DFT results

According to DFT-r2SCAN, Sc11Ge10 (I4/mmm) has a ratio of the second-greatest to the greatest of the three principal plasma energies of 1, a share of sunlight that a flat surface absorbs of 48 %, a transmittance of daylight through a film 10 nm thick of 22 %, a plasmonic quality −ε1/ε2 at 633 nm of 0.00, a reflectance at 633 nm of 50 % and a contrast of the reflectance between polarisations at 633 nm of 9 points.
At the DFT-r2SCAN level, ScIr3B2 (P-62m) shows a ratio of the second-greatest to the greatest of the three principal plasma energies of 1, a share of sunlight that a flat surface absorbs of 51 %, a transmittance of daylight through a film 10 nm thick of 27 %, a plasmonic quality −ε1/ε2 at 633 nm of 0.00, a reflectance at 633 nm of 48 % and a contrast of the reflectance between polarisations at 633 nm of 2 points.
According to r²SCAN+rVV10, In2BiTe (R-3m) has a ratio of the second-greatest to the greatest of the three principal plasma energies of 0.98, a share of sunlight that a flat surface absorbs of 36 %, a transmittance of daylight through a film 10 nm thick of 14 %, a plasmonic quality −ε1/ε2 at 633 nm of 0.03, a reflectance at 633 nm of 64 % and a contrast of the reflectance between polarisations at 633 nm of 2 points.
According to r²SCAN+rVV10, Rb3In2Bi3 (Cmcm) (remark: only rough, in a semimetal) has a ratio of the second-greatest to the greatest of the three principal plasma energies of 0.91.
At the DFT-r2SCAN level, Pd3S (Cmcm) shows a ratio of the second-greatest to the greatest of the three principal plasma energies of 0.66, a share of sunlight that a flat surface absorbs of 45 %, a transmittance of daylight through a film 10 nm thick of 39 %, a plasmonic quality −ε1/ε2 at 633 nm of 0.44, a reflectance at 633 nm of 58 % and a contrast of the reflectance between polarisations at 633 nm of 16 points.
At the DFT-r2SCAN level, h-ditungsten trinitride shows a ratio of the second-greatest to the greatest of the three principal plasma energies of 1, a share of sunlight that a flat surface absorbs of 64 %, a transmittance of daylight through a film 200 nm thick of 1 %, a plasmonic quality −ε1/ε2 at 555 nm of 0.00, a reflectance at 555 nm of 33 % and a contrast of the reflectance between polarisations at 555 nm of 9 points.
At the DFT-r2SCAN level, YRhGe2 (Immm) shows a ratio of the second-greatest to the greatest of the three principal plasma energies of 0.46, a share of sunlight that a flat surface absorbs of 49 %, a transmittance of daylight through a film 10 nm thick of 27 %, a plasmonic quality −ε1/ε2 at 800 nm of 0.00, a reflectance at 800 nm of 48 % and a contrast of the reflectance between polarisations at 800 nm of 16 points.
According to DFT-r2SCAN, Fe4Co5 (I4/mmm) has a ratio of the second-greatest to the greatest of the three principal plasma energies of 0.96, a share of sunlight that a flat surface absorbs of 35 %, a transmittance of daylight through a film 10 nm thick of 27 %, a plasmonic quality −ε1/ε2 at 633 nm of 0.14, a reflectance at 633 nm of 53 % and a contrast of the reflectance between polarisations at 633 nm of 0 points.
According to DFT-r2SCAN, MnFeCo2 (P4/mmm) has a ratio of the second-greatest to the greatest of the three principal plasma energies of 0.95, a share of sunlight that a flat surface absorbs of 43 %, a transmittance of daylight through a film 10 nm thick of 19 %, a plasmonic quality −ε1/ε2 at 633 nm of 0.00, a reflectance at 633 nm of 54 % and a contrast of the reflectance between polarisations at 633 nm of 0 points.
At the DFT-r2SCAN level, Sc5Sb4Se (Immm) shows a ratio of the second-greatest to the greatest of the three principal plasma energies of 1, a share of sunlight that a flat surface absorbs of 58 %, a transmittance of daylight through a film 10 nm thick of 31 %, a plasmonic quality −ε1/ε2 at 633 nm of 0.00, a reflectance at 633 nm of 41 % and a contrast of the reflectance between polarisations at 633 nm of 0 points.
According to r²SCAN+rVV10, Zr10Sn3Bi3 (P-62m) has a ratio of the second-greatest to the greatest of the three principal plasma energies of 0.36, a share of sunlight that a flat surface absorbs of 48 %, a transmittance of daylight through a film 10 nm thick of 25 %, a plasmonic quality −ε1/ε2 at 1550 nm of 0.03, a reflectance at 1550 nm of 64 % and a contrast of the reflectance between polarisations at 1550 nm of 17 points.
According to DFT-r2SCAN, TbWC2 (Pnma) has a ratio of the second-greatest to the greatest of the three principal plasma energies of 0.88, a share of sunlight that a flat surface absorbs of 50 %, a transmittance of daylight through a film 200 nm thick of 0.00 %, a plasmonic quality −ε1/ε2 at 555 nm of 0.00, a reflectance at 555 nm of 46 % and a contrast of the reflectance between polarisations at 555 nm of 5 points.
According to r²SCAN+rVV10, Ca6Zn2In (P-62m) has a ratio of the second-greatest to the greatest of the three principal plasma energies of 0.49, a share of sunlight that a flat surface absorbs of 36 %, a transmittance of daylight through a film 10 nm thick of 40 %, a plasmonic quality −ε1/ε2 at 633 nm of 0.74, a reflectance at 633 nm of 61 % and a contrast of the reflectance between polarisations at 633 nm of 24 points.
According to DFT-r2SCAN, Sm3NiSi2 (Pnma) has a ratio of the second-greatest to the greatest of the three principal plasma energies of 0.65, a share of sunlight that a flat surface absorbs of 50 %, a transmittance of daylight through a film 10 nm thick of 29 %, a plasmonic quality −ε1/ε2 at 633 nm of 0.00, a reflectance at 633 nm of 49 % and a contrast of the reflectance between polarisations at 633 nm of 3 points.
At the r²SCAN+rVV10 level, Ho4GaSe3 (Pm-3m) shows a ratio of the second-greatest to the greatest of the three principal plasma energies of 1, a share of sunlight that a flat surface absorbs of 51 %, a transmittance of daylight through a film 10 nm thick of 51 %, a plasmonic quality −ε1/ε2 at 633 nm of 0.19, a reflectance at 633 nm of 44 % and a contrast of the reflectance between polarisations at 633 nm of 0 points.
At the DFT-r2SCAN level, Sc6FeSb2 (P-62m) shows a ratio of the second-greatest to the greatest of the three principal plasma energies of 0.88, a share of sunlight that a flat surface absorbs of 51 %, a transmittance of daylight through a film 10 nm thick of 35 %, a plasmonic quality −ε1/ε2 at 633 nm of 0.00, a reflectance at 633 nm of 45 % and a contrast of the reflectance between polarisations at 633 nm of 5 points.